First-principles data

At the DFT (PBEsol) level, Au4 Fe1 (space group I4/mmm, No. 139) shows a transverse elastic wave velocity in the polycrystal of 1.443 km/s and a Debye characteristic temperature from elastic data of 193.1 K.
At the HSE12s level, Au2 Ta1 (space group Cmmm, No. 65) shows a mean atomic volume of 17.1 Å3/atom.
According to DFT (PBEsol), NpPd2Si2 (space group I4/mmm) (remark: not the ground state) has a mean atomic volume of 16.5 Å3/atom.
At the MACE-MPA-0 (machine-learned potential) level, C1 Ga1 V2 (space group R3m, No. 160) shows a softest optical mode frequency at q = 0 (negative if unstable) of 113.6 cm⁻¹.
According to r²SCAN+rVV10, a silver atom occupying a palladium lattice site (Ag_Pd) in Au2 Pd1 Sn3 (space group R-3c, No. 167) (1 out of 4) has a density of states within about 0.4 eV of the Fermi energy of 0.334 states/eV per atom.
At the vdW-DF-cx level, a rhodium atom occupying a cobalt lattice site (Rh_Co) (site 2 of 3) in Co5 Ir2 (space group R-3m, No. 166) (with 20% rhodium) shows a density of states within about 0.4 eV of the Fermi energy of 1.400 states/eV per atom, a spin polarisation near the Fermi level of -16.96 %, a net μ_spin per cell of 6.695 μB and a largest local magnetic moment (spin contribution) of 1.585 μB.
According to PET-OMat-S (machine-learned potential), the neutral hafnium vacancy (V_Hf) (site 1 of 5) in C3 Hf5 N3 Zr1 (space group P3m1, No. 156) (36-atom host supercell, chemical potentials taken from the elemental phases) has a ΔE_f of 5.46 eV.
According to DFT (r2SCAN), the (110) surface of RuIr (space group I41/amd) (9.4 Å film) has an E_vac − E_F of 4.80 eV.
According to hybrid DFT (HSE06), a neutral hafnium-on-zirconium antisite (Hf_Zr) (site 2 of 3) in C2 Hf4 N5 Zr3 (space group P1, No. 1) (periodic cell with 42 atoms) has a density of states within about 0.4 eV of the Fermi energy of 0.232 states/eV per atom.
According to r²SCAN+rVV10, Co3Ga4 (space group R-3m) has a density of states within about 0.2 eV of the Fermi energy of 0.683 states/eV per atom.
At the DFT (r2SCAN) level, Mg1 Pb1 Se3 Sn1 (space group C2, No. 5) shows a strong optical absorption onset E_onset at 10 μm⁻¹ of 1.673 eV, a spectral reflectance at 589 nm of 43.37 %, a refractive index at 589 nm of 4.596, an imaginary refractive index (589 nm) of 1.072, a refractive index at 193 nm of 1.557 and an imaginary refractive index (193 nm) of 1.677.
According to DFT (r2SCAN), the (100) surface of BaMgZnGa2 (space group I-4m2) (9.1 Å film) has a density of states within about 0.2 eV of the Fermi energy of 0.532 states/eV per atom.
At the SevenNet-l3i5 (machine-learned potential) level, a neutral sulfur-on-selenium antisite (S_Se) in a sheet of S1 Se1 Sn1 (24-atom host supercell, chemical potentials taken from the elemental phases) shows a ΔE_f of -0.05 eV.
According to sX-LDA, the (001) face of potassium iododichloride (KICl2) (space group C2/c, No. 15) (17.3 Å thick film) has an ionization energy of 6.99 eV.
According to hybrid DFT (HSE06), the (001) face of europium(III) vanadate (EuVO4) (space group I4_1/a, No. 88) (11.3 Å thick film) has an ionization energy of 8.21 eV.
According to DFT (LDA), Ga1 N2 P1 Zr4 (space group P-6m2, No. 187) has a density of states within about 0.4 eV of the Fermi energy of 0.304 states/eV per atom.
At the hybrid DFT (HSE06) level, the (11-20) surface of Ba4Rh2AuZn (space group P-6m2) (4.5 Å film) shows a calculated band-gap energy of 0.00 eV.
According to MACE-MPA-0 (machine-learned potential), C2 N1 Ta1 Ti2 (space group P-3m1, No. 164) has a softest optical mode frequency at q = 0 (negative if unstable) of 135.4 cm⁻¹.
At the HSE12s level, a lithium atom occupying a magnesium lattice site (Li_Mg) (12-fold site) in Cu1 Mg2 Sc1 (space group C2/m, No. 12) (1 out of 16) shows a density of states within about 0.4 eV of the Fermi energy of 0.570 states/eV per atom.
At the hybrid DFT (HSE06) level, La1 S1 Se1 Y1 (space group R3m, No. 160) shows a density of states within about 0.4 eV of the Fermi energy of 0.360 states/eV per atom.
According to hybrid DFT (HSE06), the Cl4 Cs2 F2 Ge1(100) surface (space group I4/mmm, No. 139) (7.0 Å thick film) has an ionization energy of 7.69 eV.
According to DFT (PBEsol), the Au1 Ca2 Mg1(110) surface (space group P4/mmm, No. 123) (5.1 Å thick film) has an E_vac − E_F of 2.76 eV.
At the DFT (r2SCAN) level, Cd substituting for Ag in Zr2AgIn (space group P4/mmm) (1 in 8) shows a density of states within about 0.4 eV of the Fermi energy of 0.765 states/eV per atom.
At the DFT (PBEsol) level, a neutral Mo vacancy (site 3 of 3) in Nb6Mo5Mn (space group Immm) (24-atom cell) shows a density of states within about 0.4 eV of the Fermi energy of 0.777 states/eV per atom.